ordered MgS0.2Se0.2Te0.6 in R3m, uniaxial [0001] strain of +1.6%
functional: PBEsol+D3(BJ)
energy relative to the unstrained structure: 1.206 meV/atom
tension-positive uniaxial stress: 0.868 GPa

TiSiTaC3 in Imm2
functional: r2SCAN
density of states within about 0.2 eV of the Fermi energy: 0.245 states/eV per atom
intraband plasma frequency ω_p (isotropic average): 5.264 eV
bulk resistivity × MFP, directional mean: 12.34 10⁻¹⁶ Ω m²

Ta4Mo in C2/m
functional: PBEsol
density of states within about 0.2 eV of the Fermi energy: 1.034 states/eV per atom
Hill shear modulus: 68.02 GPa
VRH-averaged elastic modulus E: 185.0 GPa
intraband plasma frequency ω_p (isotropic average): 6.779 eV
bulk resistivity × MFP, directional mean: 6.235 10⁻¹⁶ Ω m²
Poisson's ratio ν_H in the Hill approximation: 0.360

CdZn2S3 in I-4m2
functional: PBE0
theoretical electronic band gap: 3.44 eV

ordered K0.5Na0.5Mg0.25Zn0.75P in Fmm2, uniaxial [100] strain of +2%
functional: PBEsol+U
energy relative to the unstrained structure: 1.849 meV/atom
tension-positive uniaxial stress: 1.459 GPa

ordered Ti0.5Zr0.5TaSi in I4mm
functional: PBEsol
remark: without LO-TO splitting
ω_max(Γ): 395 cm-1

MgCdZn4Te6 in P3m1
functional: PBEsol
theoretical electronic band gap: 0.95 eV

ZrSnO4 in Cmmm
functional: PBEsol
lowest optical-branch frequency at the BZ center (negative for an imaginary mode): 118.3 cm-1
directionally averaged lattice thermal conductivity κ_L at room temperature: 27.05 W/mK
Tr(κ_L)/3 at room temperature with zero isotopic mass variance: 27.77 W/mK